First-principles data

Compound & Space group & Functional & Total (electronic + ionic) dielectric constant & measured \\
\hline
ilmenite-type MgSnO3 & - & r²SCAN & 9.9 & MgSnO3 (phase not stated): static permittivity = 33 (ceramic, 293 K, at 1 MHz) \\
BaSO4 & No. 63 & r²SCAN & 6.7 & BaSO4 (barite, Pnma): static permittivity = 7.7 (single crystal, principal axis 3) \\
SrBiO3 & No. 15 & r²SCAN & 26.5 & - \\
Ba5Bi3F & No. 140 & r2SCAN and r2SCAN+rVV10 & 24.1 & - \\